Computed values

formula	space group	case	functional	remark	highest zone-center phonon [cm-1]	lab value
MgBe3SeTe3	R3m, No. 160	-1.6% uniaxial strain along [0001]	HSE06	without LO-TO splitting	554	-
PtV4	C2/m, No. 12	-	PBEsol	without LO-TO splitting	288	-
AuCd-type PtMo	-	-	PET-OMAD-S (machine-learned potential)	without LO-TO splitting	221	-
HfNa2Cs2Te4	C222, No. 21	-	HISS	without LO-TO splitting	218	-
zinc-blende MgSe	F-43m	-1.5% biaxial strain in the (001) plane	r2SCAN+D3(BJ)	without LO-TO splitting	288	-
LiNi2Si	Fm-3m	-	WC	without LO-TO splitting	536	-
CdCaPH	R-3m, No. 166	-	SevenNet-l3i5 (machine-learned potential)	without LO-TO splitting	1175	-
Ru3GeSi2	P4/mmm, No. 123	-	PBEsol	without LO-TO splitting	450	-
B4Al3NP6	R3m, No. 160	-	SevenNet-0 (machine-learned potential)	without LO-TO splitting	849	-
Ru5Ag2	I4/mmm, No. 139	-	PBEsol	without LO-TO splitting	230	-
TaHfCSb	P63mc, No. 186	-	PBEsol	without LO-TO splitting	607	-
Hf2NaN3	P-3m1, No. 164	+1% biaxial strain in the (0001) plane, other dimensions held	PBEsol	without LO-TO splitting	621	-
PbGe	Imm2, No. 44	-	r²SCAN	without LO-TO splitting	245	-
monoclinic HfO2	-	+1.12% shear strain between [001] and [010]	PBEsol	without LO-TO splitting	756	unstrained HfO2 (monoclinic, P21/c): highest zone-centre phonon 774 cm⁻¹ (highest Raman-active mode, Raman spectroscopy)
Rh3Ti	Pm-3m, No. 221	-	HISS+SOC	without LO-TO splitting	246	-
Cr7Ge	Pm-3, No. 200	+0.5% biaxial strain in the (001) plane	PET-OMat-S (machine-learned potential)	without LO-TO splitting	311	-
CaCsP	P4/nmm, No. 129	-	r2SCAN+D4	without LO-TO splitting	247	-
ordered Cs0.5Rb0.5SrAs	P4mm, No. 99	-	r²SCAN	without LO-TO splitting	156	-
RuHfN2	Pmma, No. 51	-	PET-OMAD-S (machine-learned potential)	without LO-TO splitting	693	-
Ca3AuN	Pm-3m	+2.4% uniaxial strain along [001]	HSE12s	without LO-TO splitting	344	-
Al6As5Sb	P-4m2, No. 115	at 3 GPa	PBEsol	without LO-TO splitting	391	-
Li5HF4	R-3m, No. 166	-	r²SCAN	without LO-TO splitting	1131	-
Cu2CoPbO4	P4/mmm, No. 123	-	CHGNet 0.3.0 (machine-learned potential)	without LO-TO splitting	525	-
InB4NAs4	R3m	+1.2% biaxial strain in the (10-10) plane	r²SCAN	without LO-TO splitting	922	-
GaInScMg	Pmmm, No. 47	-	HSE06	without LO-TO splitting	283	-
PtGeSe	Pca21	-	PBEsol	without LO-TO splitting	257	-
In2YRbF6	R3, No. 146	at 1.5 GPa	r²SCAN	without LO-TO splitting	454	-
NiAs-type SnPt	-	+1.5% biaxial strain in the (0001) plane	PBEsol	without LO-TO splitting	194	-
GaCuK2F6	C2/m, No. 12	-	r²SCAN	without LO-TO splitting	566	-
Zr2TiS3Se3	P3m1	-	rVV10	without LO-TO splitting	325	-
Hf3Ba4O10	I4/mmm, No. 139	at 2 GPa	PBEsol	without LO-TO splitting	723	-
BaPtAu4	Cmmm	at 4 GPa	r²SCAN	without LO-TO splitting	186	-